Computed values

monoclinic Ti2ZrMoSe8 in #12, biaxially strained by +3% in the (100) plane
functional: rVV10
density of states within about 0.4 eV of the Fermi level: 0.448 states/eV per atom
spin polarisation near the Fermi level: 34.40 %
largest spin moment on one atom: 1.466 μB
energy relative to the unstrained cell: 11.64 meV/atom
mean in-plane stress, positive in tension: 2.686 GPa

trigonal FeCu3C6N6 in #162
functional: r²SCAN
remark: doubtful: the cells may be in different spin or electronic states, so their differences needn't come from the stated change
density of states within about 0.4 eV of the Fermi level: 0.366 states/eV per atom
spin polarisation near the Fermi level: -69.84 %
largest spin moment on one atom: 0.514 μB

SnSi5 in P3m1
functional: GGA-PBEsol
density of states within about 0.4 eV of the Fermi level: 0.110 states/eV per atom

tetragonal FePt4PdAs in #123
functional: r²SCAN
density of states within about 0.4 eV of the Fermi level: 0.398 states/eV per atom
largest spin moment on one atom: 3.609 μB